Calculated properties

With DFT (r2SCAN), we obtain for GaNiCo$_{2}$ (#139) a magnetic moment of 0.98 μB per atom.
Calculations on Ba$_{2}$Fr$_{2}$SbAs (#51) with DFT (r2SCAN) yield a magnetic moment of 0.00 μB per atom.
With r²SCAN+U+rVV10, we obtain for RuFeLiI$_{6}$ (#149) a magnetic moment of 0.00 μB per atom.
With r²SCAN+U, we obtain for CrCu$_{3}$F$_{12}$ (#167) a magnetic moment of 0.00 μB per atom.
Calculations on Ti$_{2}$PS (#194) with DFT (PBE) yield a magnetic moment of 0.00 μB per atom.
With DFT (r2SCAN), we obtain for KTbO2 (R-3m) (remark: 4f moments left out) a magnetic moment of 0.00 μB per atom.
Calculations on MnOF2 (Cc) with DFT (r2SCAN) yield a magnetic moment of 0.00 μB per atom.
With r²SCAN+rVV10, we obtain for La$_{3}$CsO$_{4}$F$_{2}$ (#164) a magnetic moment of 0.00 μB per atom.